DFT-PBE run on ZrTi3Si4 [Cc, monoclinic], +1.5% (001) biaxial strain, out-of-plane dimension fixed finished: density of states N(E) averaged over approximately EF ± 0.4 eV = 0.432 states/eV per atom, strain-induced change in total energy = 7.296 meV/atom, mean in-plane normal stress in the tension-positive convention = 4.785 GPa
DFT-PBEsol run on Ca3BN2Br3 [R32] finished: enthalpy of formation = -1.74 eV per atom
SCAN run on NbTiO4 [P21/c, monoclinic] finished: magnetic moment = 0.17 Bohr magnetons per atom
GW (G0W0@PBE) run on LaTiTaO6 [P312, trigonal] finished: computed lowest direct band-gap energy E_dir = 5.335 eV
DFT (LDA) run on Ba2AgAuBi2 [P-6m2], -1% uniaxial strain along [0001] finished: lattice constant a = 4.860 Å, density ρ = 9.062 g/cm^3, nearest-neighbor distance averaged over all atoms = 3.063 Å, shortest Ag–neighbor distance in the first coordination shell = 2.806 Å, longest Ag bond length in the first coordination shell = 2.806 Å, mean transverse strain ε_trans = 0.160 %
PET-OMat-S+D3(BJ) (machine-learned potential) run on Sc7InN8 [P2/m, monoclinic] finished: enthalpy of formation = -1.84 eV per atom
rigid-ion Morse (force field) run on ZrGeSi2O8 [C2, monoclinic] finished: bulk modulus B0 = 3 GPa
DFT-PBEsol run on In3Ga2Sb5 [R3m, rhombohedral], -3% (0001) biaxial strain, out-of-plane dimension fixed finished: density of states N(E) averaged over approximately EF ± 0.2 eV = 0.029 states/eV per atom, strain-induced change in total energy = 21.43 meV/atom, mean in-plane normal stress in the tension-positive convention = -3.761 GPa
rev-vdW-DF2 run on α-tungsten(VI) oxide [P4/nmm, tetragonal] finished: shear modulus (VRH average) = 98.07 GPa, VRH Young's modulus = 247.8 GPa, C11 = 345.2 GPa, C12 = 196.3 GPa, C13 = 94.24 GPa
HSEsol run on thallium arsenic selenide [R3m, rhombohedral] finished: computed Eg = 1.22 eV; vs observed: band gap = 1.3 eV
DFT-PBE run on zirconium dioxide [P42/nmc, tetragonal], (001) in-plane biaxial strain of -1% finished: out-of-plane strain normal to (001) = 0.453 %
DFT-PBE run on HfZrTi2O8 [Pmmm, orthorhombic], (001) in-plane biaxial strain of -2% finished: strain-induced change in total energy = 16.94 meV/atom, mean in-plane normal stress in the tension-positive convention = -11.95 GPa
DFT-PBE run on InGaAlN3 [P3m1, trigonal], (11-20) in-plane biaxial strain of -0.75% finished: strain-induced change in total energy = 1.749 meV/atom, mean in-plane normal stress in the tension-positive convention = -3.454 GPa
DFT (r2SCAN) run on Na3ScF2I4 [I4/mmm, tetragonal] finished: enthalpy of formation = -2.11 eV per atom
DFT-PBEsol run on SnSi3C4 [Amm2], -1.6% uniaxial strain along [100] finished: lattice constant a = 3.148 Å, unit cell dimension b = 6.415 Å, lattice constant c = 9.130 Å, density ρ = 4.521 g/cm^3, nearest-neighbor distance averaged over all atoms = 1.909 Å, shortest Sn–neighbor distance in the first coordination shell = 2.067 Å
DFT (LDA) run on ZrSn3S8, atomically thin sheet, in-plane uniaxial ε = +0.75%, ⊥ shortest lattice translation (remark: doubtful: the differences between the cells may be largely numerical noise or rounding) finished: directional harmonic mean hole mass ⟨1/mh*⟩⁻¹ = 0.355 m_e
r2SCAN+rVV10 run on NdGa3 [Pm-3m, cubic], (001) in-plane biaxial strain of -0.8% (remark: doubtful: differences from other cells or methods may come from unequal k-meshes, smearings or other settings) finished: max. atomic spin moment ms = 3.060 μ_B
PW91 run on Sn2Ge3SiN8 [Cm], -1.2% uniaxial strain along [001] finished: me* = 0.17 m_e
DFT-PBE run on alpha-quartz SiO2 [P3221] finished: density ρ = 2.476 g/cm^3, nearest-neighbor distance averaged over all atoms = 1.625 Å, lattice constant a = 5.029 Å, lattice constant c = 5.518 Å, smallest separation between any silicon atom and another atom = 1.625 Å; vs observed: density = 2.649 g/cm³ (low-temperature quartz), a = 4.9, c = 5.39 Å (α quartz, 298 K)
rev-vdW-DF2 run on alpha-molybdenum ditelluride, uniaxial strain ∥ [11-20]: -2% finished: strain-induced change in total energy = 4.021 meV/atom, axial stress under uniaxial loading (tensile positive) = -2.544 GPa
DFT-PBEsol run on Cd2WC2 [Imm2, orthorhombic] finished: density ρ = 7.898 g/cm^3, nearest-neighbor distance averaged over all atoms = 2.149 Å, lattice constant a = 3.051 Å, unit cell dimension b = 8.276 Å, lattice constant c = 7.205 Å, average W-site bond length (4 nearest neighbors) = 2.068 Å
rev-vdW-DF2 run on MoReS4 [P-6m2, hexagonal] finished: lattice constant a = 3.175 Å, lattice constant c = 12.15 Å, density ρ = 6.428 g/cm^3, nearest-neighbor distance averaged over all atoms = 2.408 Å, shortest Mo–neighbor distance in the first coordination shell = 2.413 Å, longest Mo bond length in the first coordination shell = 2.413 Å
DFT-PBE run on AlCu [P4/nmm, tetragonal] finished: density of states N(E) averaged over approximately EF ± 0.2 eV = 0.369 states/eV per atom, mean Fermi velocity ⟨vF⟩ = 8.925 10⁵ m/s, polarization-averaged intraband plasma energy = 8.616 eV, free-carrier plasma energy in the ab plane = 8.722 eV, unscreened plasma frequency along c = 8.398 eV, orientationally averaged ρλ figure of merit = 7.319 10⁻¹⁶ Ω m²
RPBE run on TaNb2VO10 [Pm] finished: me* = 2.19 m_e